Calculated properties

Within r2SCAN+rVV10, the etch step (*Si)3Si(CH3) + HF(g) + HF(g) → (*Si)3SiF + CH4(g) + HF(g) (HF replacing CH3, with a second HF as the proton's relay) on Si(111), with one CH3 on each top Si atom (1.15 nm² cell) is found to have a d(Si–F) of the new bond in the product of 1.64 angstrom.
oxygen interstitial in low-density a-InGaZnO4 with a density of 4.75 g cm⁻³ (charge -2, as an oxide ion, with O bonded to Ga at 1.86 Å, In at 2.12 Å, In at 2.12 Å) was studied in r2SCAN (remark: a learned potential made the glass), where its highest harmonic wavenumber of the defect with the host atoms frozen equals 632 cm-1 and its q_Bader of that O equals -1.31 e.
Within harmonic transition-state theory on rev-vdW-DF2, the reaction Ni(Cp)* + H* → Ni* + CpH* on Al-terminated NiAl(100) (remark: this method missed its lab check on barriers; the saddle is only one stage's, and another may be higher; DFT didn't follow the whole path) is found to have a common logarithm of the rate constant of the forward reaction in s⁻¹ per site, at 200 °C and unit coverages of -4.8, a common logarithm of the rate constant of the forward reaction in s⁻¹ per site, at 300 °C and unit coverages of -2.2, a common logarithm of the rate constant of the forward reaction in s⁻¹ per site, at 400 °C and unit coverages of -0.3 and a log10 of the reverse rate coefficient in s⁻¹ per surface site at 300 °C, for unit coverages of the reacting species of 1.0.
Within optB88-vdW//rev-vdW-DF2, N2H4 adsorbed on Ir(211) precovered with 1.8 CH2CHCH2 per nm² (1.09 nm² cell) (remark: the same calculation in rev-vdW-DF2 missed its lab check on clean surfaces) is found to have an energy of adsorption (negative = exothermic) of -1.53 eV and an E_ads − E_ads(clean surface), positive if weaker of 0.49 eV.
scission of the Hf–O linkage in Hf(OH)3–OTi(OH)3 (cluster representing doped or mixed HfO2) by HF in the presence of H3O⁺ in water (3 further explicit waters, etchant at 1 mol/L, its parts already together, a path on which the metal first binds the new group) was studied in ωB97M-V/SMD//B3LYP-D4 (remark: this method missed its lab check; the metal has fewer neighbors than in many solids, so may react far more easily than its film; the metal may hold too few waters; ωB97M-V's barriers on metals are below measured ones; forms with a further bridge, which can be much lower, were left out), where its gas-phase electronic component of the free-energy barrier at 25 °C equals 80.1 kJ mol⁻¹, its continuum solvation contribution to ΔG‡ at 25 °C equals -8.2 kJ mol⁻¹, its vibrational zero-point term in the activation Gibbs energy at T = 25 °C equals -3.7 kJ mol⁻¹, its thermal enthalpy contribution to ΔG‡ at 25 °C equals -1.9 kJ mol⁻¹ and its entropic barrier −TΔS‡ at 25 °C equals 4.1 kJ mol⁻¹.
Within optB86b-vdW, a bilayer of α-In2Se3-type Ga2Te3 (fourfold side up) on α-In2Se3-type Ga2Te3 (fourfold side down) in AbBcA AbCcA stacking (sites lettered from the bottom, anions in capitals) (remark: not checked against measurements; rough, as the gap is nearly or fully closed; a layer's own planes slip at some shifts, so it may keep its form only by symmetry; sensitive to the choice of valence shells) is found to have a vdW gap d_vdW (atomic plane to atomic plane) of 4.050 angstrom.
Barium at the hafnium position in monoclinic hafnium(IV) oxide (space group P2_1/c, #14) (charge -1, spin 1/2, about C1 symmetry, nucleus: O with 1 O at 2.04 Å and 4 Hf at 2.12 to 2.75 Å, with the most spin) was studied in HSE06 (remark: this charge is never the stable one), where its ¹⁷O A_iso equals -84.9 MHz, its anisotropic part b of the ¹⁷O hyperfine interaction (A∥ = a_iso + 2b) equals -86.2 MHz, its ¹⁷O quadrupolar coupling constant CQ equals -7.52 MHz, its nuclear quadrupole coupling asymmetry η equals 0.12, its Voronoi spin population of the atom equals 0.524 electrons and its s-projected spin magnetization within the atom's PAW sphere equals 0.014 electrons.
Within binary-encounter-Bethe (BEB) theory on G0W0 levels//ωB97X-D3(BJ), gaseous SiF2ClBr (name: bromochlorodifluorosilane) (remark: not checked against measurements) is found to have a total electron-impact ionization cross section at 12 eV of 0.0135 Å², a total electron-impact ionization cross section at 15 eV of 0.972 Å², a total electron-impact ionization cross section at 20 eV of 3.27 Å², a total electron-impact ionization cross section at 30 eV of 6.99 Å², a total electron-impact ionization cross section at 50 eV of 10.3 Å² and a total electron-impact ionization cross section at 70 eV of 11.1 Å².
Within HSE06, Zn substituting for the Ga of a Ga dangling bond with three N back-bonds near the interface of SiO2 on the polar faces of Al0.25Ga0.75N (0.6 Å into the Al0.25Ga0.75N from interface 1, the metal face, (0001), of Al0.25Ga0.75N against SiO2) (remark: one site in one model; a hybrid's energy for a metal is a doubtful reference; not checked against measurements) is found to have a passivation reaction energy (negative if exothermic) exchanging atoms with hcp Zn and α-Ga (Fermi level at mid-gap of Al0.25Ga0.75N) of 0.50 eV.
the loss of one H atom from adsorbed HCOOH to the Rh(111) surface, leaving COOH* and H*, at a CH2CHCH2 precoverage of 3.0 per nm² (1.01 nm² cell) was studied in RPBE//rev-vdW-DF2 (remark: the reactant is unbound in this method, so this means little), where its activation barrier relative to the adsorbed reactant equals 0.56 eV.
Within r2SCAN on r2SCAN+rVV10 geometries, an F atom (in F2S; bonded to S; one of 2 alike) of reacted SF4 (split into F2S (on Ge) and 2 × F (on Ge)) on adsorbate-free Ge(100) with buckled Ge-Ge dimers in a p(2×2) arrangement (coverage 0.78 per nm²) (remark: other products may be lower; less sure, as electrons probably drifted into a level that the hole pulls down) is found to have a QTAIM charge of F in the presence of the core hole, including the hole's charge of 0.02 e and an adsorbate's uptake of Bader electrons in response to core ionisation (overstates the charge transfer) of 0.69.
The Cu_Al-N_i pair in aluminium (Al) (space group Fm-3m, #225) (108-site supercell, 4.36 Å apart, sharing 1 host neighbour, N beside 4 Al) was studied in PBEsol on rescaled r2SCAN geometries (remark: not checked against measurements; may not be converged with the k-mesh), where its binding energy (positive for attraction) equals -0.001 eV.